Computed values

(101)-oriented K2NiO2 surface (I4/mmm), terminated by K over O by r²SCAN+U -> isotropic surface stress f (tensile positive) 0.0 N/m
Nb4B3C2 (Cmcm), (010) surface, ending in NbC over NbC and Nb by r²SCAN -> isotropic surface stress f (tensile positive) 3.0 N/m